With r2SCAN shifted to the HSE06 gap, we obtain for TlRa2Cu2CmO7 (space group Pmm2, no. 25) a calculated optical absorption onset relative to Eg of 0.14 eV, an absorption threshold for vertical transitions at α = 10 μm⁻¹ of 2.87 eV, an absorption coefficient at 589 nm from direct transitions of 0.00 per μm and a limiting efficiency of a 0.5-micrometre-thick solar cell based on the direct absorption spectrum of 15.2 %.

With r2SCAN shifted to the HSE06 gap with spin–orbit coupling, we obtain for K2Pb2Te2S (space group C2/m, no. 12) a calculated optical absorption onset relative to Eg of 0.35 eV, an absorption threshold for vertical transitions at α = 10 μm⁻¹ of 1.73 eV, an absorption coefficient at 589 nm from direct transitions of 15 per μm and a limiting efficiency of a 0.5-micrometre-thick solar cell based on the direct absorption spectrum of 19.3 %.

With r2SCAN shifted to the HSE06 gap, we obtain for CsCu(SO4)2 (space group C2/m) a calculated optical absorption onset relative to Eg of 0.14 eV, an absorption threshold for vertical transitions at α = 10 μm⁻¹ of 2.09 eV and a limiting efficiency of a 0.5-micrometre-thick solar cell based on the direct absorption spectrum of 21.8 %.

Calculations on Sr2Bi2Se5 (space group P-3m1, no. 164) with r2SCAN shifted to the HSE06 gap with spin–orbit coupling yield a calculated optical absorption onset relative to Eg of 0.07 eV, an absorption threshold for vertical transitions at α = 10 μm⁻¹ of 1.67 eV, an absorption coefficient at 589 nm from direct transitions of 19 per μm and a limiting efficiency of a 0.5-micrometre-thick solar cell based on the direct absorption spectrum of 19.3 %.